First-principles data

Crystal & System & Functional & Remark & log10 of the net turnover frequency in s⁻¹ at 150 °C, neglecting competing reactions & log10 of the net turnover frequency in s⁻¹ at 250 °C, neglecting competing reactions & log10 of the net turnover frequency in s⁻¹ at 350 °C, neglecting competing reactions & log10 of the net turnover frequency in s⁻¹ at 450 °C, neglecting competing reactions \\
\hline
a-HfO$_2$ slab with 6.7 surface OH per nm² & reaction C3H4F3S* → C3H3F3 + S* + H* at a full inhibitor layer of CF3C2H4SH (bound by CF3C2H4SH + OH* → C3H4SF3* + H2O; 3.3 per nm²), simulation cell cross-section 1.19 nm² & transition-state theory on optB88-vdW//r²SCAN+rVV10 & r2SCAN+rVV10 missed its lab check on layers' densities and losses; one patch of a glass that a learned potential made; the loss may only thin the layer; with estimated vibrations & -8.2 & -4.2 & -1.5 & 0.5 \\